formula, symmetry, functional, direct optical absorption onset E_onset at 1 μm⁻¹ [eV], computed optical absorption onset relative to Eg [eV], direct optical absorption onset E_onset at 10 μm⁻¹ [eV], direct absorption coefficient at 589 nm [per μm], ideal solar cell efficiency for a 0.5 μm thick absorber with direct absorption only [%]
Cs2Rb3InCl6, C2/m, r²SCAN+rVV10 shifted to the HSE06 gap, 4.54, 0.14, 4.81, 0.00, 0.0
CsKPaCl6, P-31c, r²SCAN+rVV10 shifted to the HSE06 gap, 4.80, 1.36, 5.03, 0.00, 0.1
LiTlMnBr4, I-4, r²SCAN+U+rVV10 shifted to the HSE06 gap, 4.48, 0.18, 4.83, 0.00, 0.0
C14H6BiClN2O4, P-1, r²SCAN+rVV10 shifted to the HSE06 gap, 3.32, 0.09, 3.61, 0.00, 2.0
anticotunnite Li2S, -, r²SCAN shifted to the HSE06 gap, 5.38, 0.44, 5.74, 0.00, 0.0
Ba7MnFe6F34, C2/m, r²SCAN+U shifted to the HSE06 gap, 2.91, 0.11, 5.93, 0.00, 2.0
NaH3F4, R-3c, r²SCAN shifted to the HSE06 gap, 10.01, 0.40, 10.51, 0.00, 0.0
CsIn3Br8, P-3m1, r²SCAN+rVV10 shifted to the HSE06 gap, 3.03, 0.34, 3.55, 0.00, 3.7
Rb2NbOCl5, I4mm, r²SCAN+rVV10 shifted to the HSE06 gap, 3.66, 0.46, 4.12, 0.00, 0.8
Cs2AgZn2F7, I4/mmm, r²SCAN shifted to the HSE06 gap, 6.44, 1.29, 6.97, 0.00, 0.0
Rb3TiCl6, C2/c, r²SCAN+U+rVV10 shifted to the HSE06 gap, 4.68, 1.84, 4.94, 0.00, 0.6
Rb2KVF6, P-1, r²SCAN+U shifted to the HSE06 gap, 7.59, 3.91, 7.68, 0.00, 0.1
Y4Al4O11, P1, r²SCAN shifted to the HSE06 gap, 3.01, 0.24, 3.15, 0.00, 4.1
RbNiRhBr6, P312, r²SCAN+U+rVV10 shifted to the HSE06 gap, 3.09, 0.05, 3.15, 0.00, 3.5
Ruddlesden–Popper Cs3Cd2Cl7, -, r²SCAN+rVV10 shifted to the HSE06 gap, 4.41, 0.56, 5.93, 0.00, 0.0
K2La2Ti3O10, I4/mmm, r²SCAN shifted to the HSE06 gap, 4.19, 0.61, 4.76, 0.00, 0.1
Rb2PbI2F2, I4/mmm, r²SCAN shifted to the HSE06 gap with spin–orbit coupling, 2.99, 0.00, 3.61, 0.00, 4.7
CsAgH2I4, I222, r²SCAN shifted to the HSE06 gap with spin–orbit coupling, 3.95, 0.11, 4.30, 0.00, 0.1
C3H7N2NaO5, P2_12_12_1, r²SCAN+rVV10 shifted to the HSE06 gap, 5.85, 0.45, 6.73, 0.00, 0.0
MgBr2·4H2O, P2_1/c, r²SCAN+rVV10 shifted to the HSE06 gap, 5.95, 0.06, 6.77, 0.00, 0.0
SrMgV(PO4)2, P-1, r²SCAN+U shifted to the HSE06 gap, 5.37, 1.61, 5.62, 0.00, 0.0
KCaBO3, C2/m, r²SCAN shifted to the HSE06 gap, 5.38, 0.63, 6.68, 0.00, 0.0
Mn2SCl2, P-3m1, r²SCAN+rVV10 shifted to the HSE06 gap, 4.24, 0.44, 4.32, 0.00, 0.0
C5H16CdCl2O9P2, P-1, r²SCAN+rVV10 shifted to the HSE06 gap, 6.58, 0.40, 7.27, 0.00, 0.0